Simulation summary

CdNiIO6 (P-31c, trigonal) by r²SCAN shifted to the HSE06 gap => refractive index at 589 nm (across c) 2.35, refractive index at 589 nm (along c) 2.09
ordered Rb0.5K0.5VO3 (C2/c, monoclinic) by r²SCAN shifted to the HSE06 gap => refractive index at 589 nm (at 8° from c) 1.75, refractive index at 589 nm (along b) 1.86, refractive index at 589 nm (nearly perpendicular to the bc plane) 1.91
BaHo2NiO5 (Immm, orthorhombic) by r²SCAN+U shifted to the HSE06 gap => refractive index at 589 nm (along a) 2.05, refractive index at 589 nm (along b) 2.04, refractive index at 589 nm (along c) 2.08
Cs2GeOSeS (C2/m, monoclinic) by r²SCAN+rVV10 shifted to the HSE06 gap => refractive index at 589 nm (along b) 1.82, refractive index at 589 nm (at 63° from c) 1.93, refractive index at 589 nm (at 23° from a) 2.09
BaZrMoN4 (P21/m) by r²SCAN shifted to the HSE06 gap => refractive index at 589 nm (along b) 2.60, refractive index at 589 nm (perpendicular to the ab plane) 2.62, refractive index at 589 nm (along a) 2.86
CaPb2TeO6 (P21/c) by r²SCAN shifted to the HSE06 gap + SOC => refractive index at 589 nm (along b) 2.24, refractive index at 589 nm (at 21° from c) 2.26, refractive index at 589 nm (at 14° from a) 2.30
Zn2AuInS4 (I-42m) by r²SCAN shifted to the HSE06 gap => refractive index at 589 nm (across c) 2.72, refractive index at 589 nm (along c) 2.83
C36H29N3O8 (P1, triclinic) by r²SCAN+rVV10 shifted to the HSE06 gap => refractive index at 589 nm (at 33° from c) 1.56, refractive index at 589 nm (at 29° from a) 2.02, refractive index at 589 nm (at 56° from b) 2.14
RaSr2Se3 (P-3m1, trigonal) by r²SCAN+rVV10 shifted to the HSE06 gap => refractive index at 589 nm (across c) 2.28, refractive index at 589 nm (along c) 2.30
C7H5Cl5OTi (P-1, triclinic) by r²SCAN+rVV10 shifted to the HSE06 gap => refractive index at 589 nm (at 32° from c) 1.83, refractive index at 589 nm (at 9° from a) 2.08, refractive index at 589 nm (at 56° from b) 2.17
CsNaPtAs2 (Cmcm, orthorhombic) by r²SCAN+rVV10 shifted to the HSE06 gap => refractive index at 589 nm (along a) 3.99, refractive index at 589 nm (along b) 4.49, refractive index at 589 nm (along c) 4.71
PbAl2Se2S2 (Cccm) by r²SCAN shifted to the HSE06 gap + SOC => refractive index at 589 nm (along a) 2.81, refractive index at 589 nm (along b) 3.13, refractive index at 589 nm (along c) 2.86